{"compound": "inverse spinel zinc orthostannate", "space_group": "P4122, #91", "method": "r²SCAN shifted to the HSE06 gap", "direct absorption edge (α = 1 μm⁻¹) [eV]": 3.89, "calculated absorption onset energy minus bandgap [eV]": 0.63, "direct absorption edge (α = 10 μm⁻¹) [eV]": 4.48, "direct absorption coefficient at 589 nm [per μm]": 0.00, "ideal PCE at 0.5 μm absorber thickness (direct transitions only) [%]": 0.6}
{"compound": "Sr7Ge3", "space_group": "P63mc, #186", "method": "r²SCAN", "Bader volume averaged over Sr sites [Å3]": 27.4, "Bader volume averaged over Ge sites [Å3]": 58.9}
{"compound": "NaLaSe2", "space_group": "R-3m, #166", "method": "r²SCAN+rVV10", "electron effective mass [m_e]": 0.61}
{"compound": "Cs3K2IrO6", "space_group": "C2/m, #12", "method": "r²SCAN", "average spin moment per Ir atom including induced moments [Bohr magnetons]": 1.97}
{"compound": "NiIn2Te4", "space_group": "P1, #1", "method": "r²SCAN+rVV10", "elastic constant C45 [GPa]": 0.7, "elastic constant C46 [GPa]": -1.6, "elastic constant C56 [GPa]": 5.1}
{"compound": "K6SrO4", "space_group": "P63mc, #186", "method": "r²SCAN", "E above hull [meV/atom]": 30, "cohesion energy [eV/atom]": 3.13, "volumetric mass density [g/cm³]": 2.79}
{"compound": "Sr2Y3Te6", "space_group": "C2/m", "method": "r²SCAN+rVV10", "elastic constant C46 [GPa]": 12.4}
{"compound": "GdAuPb", "space_group": "F-43m, #216", "method": "r²SCAN", "shear elastic modulus [GPa]": 36.4, "Young's modulus E [GPa]": 94.4, "Poisson's ratio": 0.30, "volumetric mass density [g/cm³]": 11.7, "bulk modulus [GPa]": 77.5, "universal elastic anisotropy (A_U)": 0.03}